Within DFT-HSE06, Li on the Al site adjacent to Y on the Al site in wurtzite aluminum nitride (charge -1, spin 1/2, about Cs symmetry, nucleus: N with 3 Al at 1.82 to 1.84 Å and 1 Li at 1.95 Å, 3.08 Å from the atom with the most spin, mean of 2 alike) is found to have a principal ¹⁴N hyperfine value (smallest in size) of 2.27 MHz, a principal ¹⁴N hyperfine value (middle in size) of 2.27 MHz, a principal ¹⁴N hyperfine value (largest in size) of 12.1 MHz and a core-polarization part of the isotropic ¹⁴N hyperfine coupling of -3.08 MHz.
Within CCSD(T)//ωB97X-D3(BJ), the protolytic ligand substitution of MoF₅(g) with HN(CH₃)₂(g) that produces Mo(N(CH₃)₂)F₄(g) and releases HF(g) (remark: the same calculation in ωB97M-V missed its lab check on transition metals' reaction enthalpies) is found to have a reaction enthalpy at 298 K of -75.0 kJ/mol.